Simulation summary

Task: estimate the r2SCAN result for the N_i defect in Al3Sc (space group No. 221) (most stable site, N next to 4 Al and 2 Sc) (remark: rough, from a coarse k-mesh).
Answer: V_rel 5.1 Å3

Task: estimate the r²SCAN (VASP) result for substitutional Ca on the Ag site at the (111) intrinsic stacking fault in Ag (space group No. 225).
Answer: ΔV_rel at a site remote from the fault plane 10.9 Å3

Q: What does HSE06 give for N on O's site next to a vacancy of O in bixbyite In2O3 (space group Ia-3) (in the lowest form on its migration path) (remark: a rival form or path lies close; not checked against measurements)?
A: The relaxation volume ΔV_rel of the +1 charge state, Fermi energy at the valence band edge is 4.3 Å3 and the charge-state +1 relaxation volume, Fermi level pinned to the conduction band edge is 10.2 Å3.

Task: estimate the r2SCAN result for interstitial Ni in zinc-blende SiGe (space group F-43m) (an ordered alloy, in its lowest form at each charge) (remark: not checked against measurements).
Answer: relaxation volume in charge state 0 5.7 Å3, biaxial strain coefficient of the formation energy, (001) plane, tensile strain positive, charge state q = 0 -39 meV/%, lowest slope of formation energy vs. tensile strain among defect orientations, uniaxial stress along [110], charge 0 -28 meV/% and rate of change of the formation energy with uniaxial-stress tensile strain along [110], q = 0, highest value over orientations -10 meV/%

Task: estimate the PBEsol result for Pd on Nb's site in Nb (space group Im-3m) (remark: this method missed its lab check).
Answer: V_rel -3.8 Å3

Task: estimate the r2SCAN result for the Ag_Al defect in Al (space group No. 225) (remark: the same calculation in PBEsol missed its lab check).
Answer: V_rel 1.7 Å3, formation energy sensitivity to equibiaxial tensile strain in the (111) plane, ∂E_form/∂ε -12 meV/% and slope of defect formation energy vs. axial tensile strain, uniaxial stress in the [100] direction -3 meV/%

Q: What does DD-r²SCAN give for the N_O–F_i pair in InGaZnO4 (space group No. 10) (with its cations ordered, in its lowest form at each charge) (remark: the pair may not be bound; not checked against measurements)?
A: The relaxation volume ΔV_rel of the -1 charge state, Fermi energy at the valence band edge is 8.2 Å3 and the charge-state -1 relaxation volume, Fermi level pinned to the conduction band edge is 4.6 Å3.

Q: What does DD-r²SCAN give for the Cd_C defect in cubic diamond (C) (in its lowest form at each charge)?
A: The relaxation volume in charge state 0 is 15.1 Å3, the biaxial strain coefficient of the formation energy, (001) plane, tensile strain positive, charge state q = 0 is -789 meV/%, the lowest slope of formation energy vs. tensile strain among defect orientations, uniaxial stress along [110], charge 0 is -436 meV/% and the rate of change of the formation energy with uniaxial-stress tensile strain along [110], q = 0, highest value over orientations is -346 meV/%.

Q: What does r2SCAN give for the Al_Ti–N_O pair in anatase TiO2 (space group No. 141) (in its lowest form at each charge) (remark: the pair may not be bound; not checked against measurements)?
A: The relaxation volume ΔV_rel of the -2 charge state, Fermi energy at the valence band edge is -1.6 Å3, the charge-state -2 relaxation volume, Fermi level pinned to the conduction band edge is -0.5 Å3, the linear strain dependence of the formation energy under in-plane biaxial tension on (001), defect charge -2, Fermi level pinned at the valence band edge is -120 meV/%, the rate of change of the formation energy with uniaxial-stress tensile strain along [100], q = -2, Fermi energy at the valence band edge, lowest value over orientations is -70 meV/% and the max. dE_f/dε over orientations (uniaxial stress ∥ [100], tensile ε > 0, q = -2, EF = E_VBM) is -27 meV/%.

Task: estimate the PBEsol result for the Cu_i defect in rhombohedral perovskite LaAlO3 (in the lowest form on its migration path) (remark: rough, as the host's stress is far from linear; a rival form or path lies close; not checked against measurements).
Answer: relaxation volume ΔV_rel of the +1 charge state, Fermi energy at the valence band edge 15.1 Å3 and charge-state +1 relaxation volume, Fermi level pinned to the conduction band edge 13.9 Å3

Task: estimate the DD-r²SCAN result for the F_O–N_O pair in rock-salt MgO (in its lowest form at each charge) (remark: not checked against measurements).
Answer: relaxation volume ΔV_rel of the +1 charge state, Fermi energy at the valence band edge 4.8 Å3 and charge-state +1 relaxation volume, Fermi level pinned to the conduction band edge 15.2 Å3

Task: estimate the DD-r²SCAN result for the O_N–v_N pair in wurtzite AlN (space group No. 186) (in the lowest form on its migration path) (remark: the pair may not be bound; a rival form or path lies close; not checked against measurements).
Answer: relaxation volume ΔV_rel of the +2 charge state, Fermi energy at the valence band edge -1.0 Å3 and charge-state +2 relaxation volume, Fermi level pinned to the conduction band edge 13.1 Å3

Task: estimate the PBEsol result for the Ta_Ru defect in hexagonal close-packed Ru (remark: this method missed its lab check).
Answer: V_rel 4.0 Å3, formation energy sensitivity to equibiaxial tensile strain in the (001) plane, ∂E_form/∂ε -103 meV/% and slope of defect formation energy vs. axial tensile strain, uniaxial stress in the [100] direction -38 meV/%

Q: What does r2SCAN give for the Ni_Ti defect in cubic TiC (remark: not checked against measurements)?
A: The V_rel is -2.9 Å3, the formation energy sensitivity to equibiaxial tensile strain in the (001) plane, ∂E_form/∂ε is 73 meV/% and the slope of defect formation energy vs. axial tensile strain, uniaxial stress in the [100] direction is 29 meV/%.

Q: What does r2SCAN give for F bound to the Co vacancy in CoAl (space group No. 221) (F next to 1 Co and 4 Al) (remark: run without spin, though r2SCAN would give the crystal moments; rough, from a coarse k-mesh)?
A: The V_rel is 3.6 Å3.

Task: estimate the HSE06 result for the Cl_O–O_i pair in sapphire (Al2O3) (in its lowest form at each charge) (remark: not checked against measurements).
Answer: relaxation volume ΔV_rel of the +1 charge state, Fermi energy at the valence band edge 21.4 Å3, charge-state +1 relaxation volume, Fermi level pinned to the conduction band edge 29.6 Å3, linear strain dependence of the formation energy under in-plane biaxial tension on (001), defect charge +1, Fermi level pinned at the valence band edge -502 meV/%, rate of change of the formation energy with uniaxial-stress tensile strain along [100], q = +1, Fermi energy at the valence band edge, lowest value over orientations -244 meV/% and max. dE_f/dε over orientations (uniaxial stress ∥ [100], tensile ε > 0, q = +1, EF = E_VBM) -108 meV/%